DFT results

c-Si, arsenic-zinc pair (As_Si–Zn_Si), charge +1, spin 1, about C3v symmetry, nucleus: Si with 3 Si at 2.33 to 2.35 Å and 1 Zn at 2.44 Å, 2.44 Å from the atom with the most spin, mean of 3 alike by hybrid DFT (HSE06) (remark: the ground state is unsure; probably depends on the cell's size; the isotropic part lacks core polarization) -> principal ²⁹Si hyperfine value (smallest in size) -12.9 MHz, principal ²⁹Si hyperfine value (middle in size) -14.1 MHz, principal ²⁹Si hyperfine value (largest in size) -54.8 MHz
4H-SiC, boron-nitrogen pair (B_C–N_C), 4H polytype, charge +1, spin 1/2, on the hexagonal site of C and the quasi-cubic site of C, about C1 symmetry, nucleus: Si with 3 C at 1.89 to 1.90 Å and 1 B at 1.92 Å, 1.92 Å from the atom with the most spin by hybrid DFT (HSE06) (remark: the isotropic part lacks core polarization) -> principal ²⁹Si hyperfine value (smallest in size) 20.1 MHz, principal ²⁹Si hyperfine value (middle in size) 20.3 MHz, principal ²⁹Si hyperfine value (largest in size) 20.9 MHz